Simulation summary

Task: estimate the TASK on r²SCAN+rVV10 geometries result for an MFM capacitor at 0 V (ferroelectric: Pca21 Hf$_{0.5}$Zr$_{0.5}$O$_2$ (111), both electrodes: Rh (111)) (6 cation planes thick, ordered alloy, fcc Rh strained to fit the film, abrupt single-domain model, polarization counted from cubic fluorite, with 1/2 O added for each outermost cation at its top interface) (remark: not checked against measurements; such voltages were far off in lab checks, mostly with the wrong sign).
Answer: built-in voltage (top electron barrier minus bottom, at zero displacement field) 0.58 V

Task: estimate the TASK on r²SCAN+rVV10 geometries result for a short-circuited W(110)/Hf$_{0.5}$Zr$_{0.5}$O$_2$(001)/W(110) capacitor with a polar Pca2_1 film (thickness: 8 cation planes, alloy: ordered, electrodes: bcc W strained to the film, model: abrupt, single-domain, P reference: cubic fluorite, top interface: 1/2 added O per outermost cation) (remark: not checked against measurements; such voltages were far off in lab checks, mostly with the wrong sign).
Answer: built-in voltage (top electron barrier minus bottom, at zero displacement field) -0.20 V

Task: estimate the TASK on r²SCAN+rVV10 geometries result for a short-circuited W(110)/HfO$_2$(001)/W(110) capacitor with a polar Pca2_1 film (8 cation planes thick, bcc W strained to fit the film, abrupt single-domain model, polarization counted from cubic fluorite, with 1/2 H added for each outermost cation at its top interface) (remark: not checked against measurements; such voltages were far off in lab checks, mostly with the wrong sign).
Answer: built-in voltage (top electron barrier minus bottom, at zero displacement field) 0.01 V

Task: estimate the RPBE on r²SCAN+rVV10 geometries result for a tetragonal PbTiO$_3$(001) thin film (space group P4mm) with iridium (001) top and bottom electrodes shorted together (film of 16 cation layers, bottom termination TiO$_2$, top termination PbO, face-centred cubic Ir electrodes matched to the film lattice, ideal abrupt interfaces, single-domain) (remark: not checked against measurements; carriers spilled into the film in r2SCAN+rVV10, so barriers and fields reflect a pinned band edge, not the interface; such voltages were far off in lab checks, mostly with the wrong sign).
Answer: built-in voltage (top electron barrier minus bottom, at zero displacement field) 0.73 V

Q: What does RPBE on r²SCAN+rVV10 geometries give for a metal–ferroelectric–metal stack (P4mm PbTiO$_3$ (001) film, VN (001) electrodes, short-circuited) (16 cation planes, TiO$_2$ at the bottom and PbO at the top, NaCl-type VN electrodes coherently strained to the film, abrupt single-domain) (remark: not checked against measurements; the electrode is strained by up to 5.3%; sensitive to spin; carriers spilled into the film in r2SCAN+rVV10, so barriers and fields reflect a pinned band edge, not the interface; electrons in the film probably pin an interface's barrier; sensitive to the k-mesh; such voltages were far off in lab checks, mostly with the wrong sign)?
A: The built-in voltage (top electron barrier minus bottom, at zero displacement field) is -0.04 V.

Task: estimate the TASK on r²SCAN+rVV10 geometries result for (001)-oriented polar orthorhombic Hf$_{0.5}$Zr$_{0.5}$O$_2$ (space group Pca2_1) between short-circuited titanium-terminated TiN(111) electrodes (8 cation planes thick, ordered alloy, rock-salt TiN strained to fit the film, abrupt single-domain model, polarization counted from cubic fluorite, with 1/2 O added and 1/2 H added for each outermost cation at its top interface) (remark: not checked against measurements; such voltages were far off in lab checks, mostly with the wrong sign).
Answer: built-in voltage (top electron barrier minus bottom, at zero displacement field) 0.26 V

Q: What does RPBE on r²SCAN+rVV10 geometries give for a tetragonal PbZr$_{0.5}$Ti$_{0.5}$O$_3$(001) thin film (space group P4mm) with chromium (001) top and bottom electrodes shorted together (16 cation planes thick, ending in (Zr,Ti)O2 below and PbO above, ordered alloy, bcc Cr strained to fit the film, abrupt single-domain model) (remark: not checked against measurements; sensitive to spin; a band edge may be pinned at the Fermi level; carriers spilled into the film in r2SCAN+rVV10, so barriers and fields reflect a pinned band edge, not the interface; electrons in the film probably pin an interface's barrier; such voltages were far off in lab checks, mostly with the wrong sign)?
A: The built-in voltage (top electron barrier minus bottom, at zero displacement field) is 0.04 V.

Task: estimate the TASK on r²SCAN+rVV10 geometries result for a shorted capacitor of polar (Pca21) ZrO2 (001) between W(110) electrodes (8 cation planes thick, bcc W strained to fit the film, abrupt single-domain model, polarization counted from cubic fluorite, with 1/2 F added for each outermost cation at its top interface) (remark: not checked against measurements; such voltages were far off in lab checks, mostly with the wrong sign).
Answer: built-in voltage (top electron barrier minus bottom, at zero displacement field) -0.22 V

Q: What does TASK on r²SCAN+rVV10 geometries give for (001)-oriented polar orthorhombic Hf$_{0.5}$Zr$_{0.5}$O$_2$ (space group Pca2_1) between short-circuited oxygen-terminated RuO$_2$(100) electrodes (8 cation planes thick, ordered alloy, rutile RuO2 strained to fit the film, abrupt single-domain model, polarization counted from cubic fluorite, with 1/2 O added for each outermost cation at its top interface) (remark: not checked against measurements; sensitive to spin; such voltages were far off in lab checks, mostly with the wrong sign)?
A: The built-in voltage (top electron barrier minus bottom, at zero displacement field) is 1.59 V.

Task: estimate the LDA on r²SCAN+rVV10 geometries result for the short-circuited TiN(111)/wz-Al$_{0.67}$Sc$_{0.33}$N(0001)/TiN(111) heterostructure with each electrode terminated by its Ti plane (8 cation planes thick, ordered alloy with zigzag chains of the rarer cation, rock-salt TiN strained to fit the film, abrupt single-domain model, with Sc in place of all the outermost cations at its top interface) (remark: not checked against measurements; the electrode is strained by up to 5.6%; carriers spilled into the film in r2SCAN+rVV10, so barriers and fields reflect a pinned band edge, not the interface; such voltages were far off in lab checks, mostly with the wrong sign).
Answer: built-in voltage (top electron barrier minus bottom, at zero displacement field) -0.63 V

Q: What does RPBE on r²SCAN+rVV10 geometries give for a short-circuited Mo(110)/HfO$_2$(001)/Mo(110) capacitor with a polar Pca2_1 film (8 cation planes thick, bcc Mo strained to fit the film, abrupt single-domain model, polarization counted from cubic fluorite, with 1/2 N added for each outermost cation at its top interface) (remark: not checked against measurements; such voltages were far off in lab checks, mostly with the wrong sign)?
A: The built-in voltage (top electron barrier minus bottom, at zero displacement field) is -0.21 V.

Q: What does TASK on r²SCAN+rVV10 geometries give for a short-circuited Mo(110)/ZrO$_2$(001)/Mo(110) capacitor with a polar Pca2_1 film (8 cation planes thick, bcc Mo strained to fit the film, abrupt single-domain model, polarization counted from cubic fluorite, with 1/2 O added for each outermost cation at its top interface) (remark: not checked against measurements; such voltages were far off in lab checks, mostly with the wrong sign)?
A: The built-in voltage (top electron barrier minus bottom, at zero displacement field) is -0.11 V.

Task: estimate the PBEsol on r²SCAN+rVV10 geometries result for a shorted capacitor of wurtzite Al0.67Sc0.33N (0001) on Mo(110) and under Ru(0001) (8 cation planes thick, ordered alloy with zigzag chains of the rarer cation, bcc Mo and hcp Ru strained to fit the film, abrupt single-domain model) (remark: not checked against measurements; such voltages were far off in lab checks, mostly with the wrong sign).
Answer: built-in voltage (top electron barrier minus bottom, at zero displacement field) 0.33 V

Q: What does LDA on r²SCAN+rVV10 geometries give for a short-circuited Ru(0001)/Hf$_{0.5}$Zr$_{0.5}$O$_2$(111)/Ru(0001) capacitor with a polar Pca2_1 film (6 cation planes thick, ordered alloy, hcp Ru strained to fit the film, abrupt single-domain model, polarization counted from cubic fluorite, with Mg in place of all the outermost cations and 1 O removed for each outermost cation at its top interface) (remark: not checked against measurements; such voltages were far off in lab checks, mostly with the wrong sign)?
A: The built-in voltage (top electron barrier minus bottom, at zero displacement field) is 0.73 V.

Q: What does RPBE on r²SCAN+rVV10 geometries give for a shorted capacitor of polar (Pca21) Hf0.5Zr0.5O2 (001) between Mo(110) electrodes (8 cation planes thick, ordered alloy, bcc Mo strained to fit the film, abrupt single-domain model, polarization counted from cubic fluorite, with 1/6 O removed for each outermost cation at its top interface) (remark: not checked against measurements; such voltages were far off in lab checks, mostly with the wrong sign)?
A: The built-in voltage (top electron barrier minus bottom, at zero displacement field) is 0.08 V.

Q: What does PBEsol on r²SCAN+rVV10 geometries give for the W(110)/w-Al$_{0.67}$Sc$_{0.33}$N(0001)/W(110) capacitor in short circuit (8 cation planes thick, ordered alloy with zigzag chains of the rarer cation, bcc W strained to fit the film, abrupt single-domain model, with 1/3 N added for each outermost cation at its top interface) (remark: not checked against measurements; such voltages were far off in lab checks, mostly with the wrong sign)?
A: The built-in voltage (top electron barrier minus bottom, at zero displacement field) is 0.17 V.